First-principles data

Compound	System	Method	Remark	Decadic logarithm of the barrier-crossing frequency per vacant site in s⁻¹ from the gas at 1 Torr and 25 °C	Decadic logarithm of the barrier-crossing frequency per vacant site in s⁻¹ from the gas at 1 Torr and 250 °C	Decadic logarithm of the barrier-crossing frequency per vacant site in s⁻¹ from the gas at 1 Torr and 600 °C
low-cristobalite SiO2(101) carrying 4.9 single silanol (≡Si–OH) sites per nm²	etch step (*O)3SiF + Cl2(g) → (*O)2SiClF + *OCl (Cl2 breaking the Si-O back bond), 1.63 nm² cell	transition-state theory on RPBE//r²SCAN+rVV10	r2SCAN+rVV10 missed its lab check on barriers; a lower path may exist	-60.7	-33.5	-18.9